Computed values

At the DFT-PBE level, MgZn5O6 (R3) shows a conduction-band effective mass of 0.20 mₑ.
At the DFT-r2SCAN level, SnGeSiS6 (#9) (-1% biaxial strain in the (001) plane) shows a conduction-band effective mass of 0.62 mₑ.
According to GLLB-SC, KInTe2 (#140) has a conduction-band effective mass of 0.32 mₑ.
At the DFT-PBEsol level, Sc2GaAlO6 (#187) (-3% biaxial strain in the (0001) plane, other dimensions held) shows a conduction-band effective mass of 0.64 mₑ.
At the PBE+D3(BJ) level, Bi2Te3 (dibismuth tritelluride) (#166) (remark: doubtful: the gap is so narrow that the bands may be inverted) shows a conduction-band effective mass of 0.09 mₑ. When it is measured, the electron mass is 0.58 m_e (tetradymite, density-of-states).
According to DFT-PBEsol, GeTi2SnO6 (P4/mmm) (remark: doubtful) has a conduction-band effective mass of 0.62 mₑ.
According to GLLB-SC, GeSi5C6 (#156) (+1.5% uniaxial strain along [11-20]) has a conduction-band effective mass of 0.46 mₑ.
At the LAK level, In3ScAl2N6 (#157) shows a conduction-band effective mass of 0.23 mₑ.
According to PBE+D3(BJ), Ga4TeSe2S (#156) (-1% uniaxial strain along [11-20]) (remark: doubtful: the gap is so narrow that the bands may be inverted) has a conduction-band effective mass of 0.12 mₑ.
At the DFT (LDA) level, Pb2InPO6 (#123) shows a conduction-band effective mass of 0.30 mₑ.
According to DFT-r2SCAN, Cd2HgS3 (P3m1) (+1% biaxial strain in the (0001) plane) has a conduction-band effective mass of 0.07 mₑ.
At the PBEsol+D3 level, SrCO3 (strontium carbonate) (#62) shows a conduction-band effective mass of 0.59 mₑ.
According to r2SCAN+D3(BJ), Ti2ZrS6 (#164) has a conduction-band effective mass of 0.71 mₑ.
According to DFT-PBE, MgZnGa4O8 (#216) (+2.4% biaxial strain in the (110) plane, other dimensions held) has a conduction-band effective mass of 0.23 mₑ.
According to DFT-PBE, GeSiN2O (#8) (+3% uniaxial strain along [010]) has a conduction-band effective mass of 0.45 mₑ.
According to DFT (LDA), NaLiMg2F6 (#38) (at 2.5 GPa) has a conduction-band effective mass of 0.57 mₑ.
According to PBE+D3(BJ), alpha-Bi2SeO5 (#39) (+1.5% uniaxial strain along [001]) has a conduction-band effective mass of 0.61 mₑ.
According to DFT-PBE, NaAgPdH4 (#129) has a conduction-band effective mass of 0.35 mₑ.
According to optB88-vdW, PbGeSiO6 (#3) (on the lattice of SnGeSiO6) has a conduction-band effective mass of 0.66 mₑ.
According to DFT-PBE, PbHgS2 (#160) has a conduction-band effective mass of 0.24 mₑ.
At the DFT-PBEsol level, Ag3AsO3 (R3c) (+2% biaxial strain in the (0001) plane) shows a conduction-band effective mass of 1.57 mₑ.
According to DFT-PBE, CdZnGe2O4 (#8) has a conduction-band effective mass of 0.38 mₑ.
At the AM05 level, Ba3PbTi2O9 (#99) (at 15 GPa) shows a conduction-band effective mass of 0.33 mₑ.
According to DFT-PBE, Al2Te3 (dialuminum tritelluride) (#146) (+1.5% shear strain between [1-100] and [0001]) has a conduction-band effective mass of 0.16 mₑ.